Simulation summary

Formula & Space group & Method & Result \\
\hline
Th$_2$FeSe$_5$ & C2/c & r²SCAN & rms displacement along one axis at 0 K (Fe) 0.053 Å; rms displacement along one axis at 0 K (Th) 0.032 Å; rms displacement along one axis at 0 K (Se) 0.043 Å \\
Mg3(BO3)F3 & P63/m & r²SCAN & electron Frohlich coupling 2.48; electron polaron binding 207 meV; electron polaron mass 0.84 m_e; hole Frohlich coupling 18.1; mean longitudinal polar phonon 80 meV \\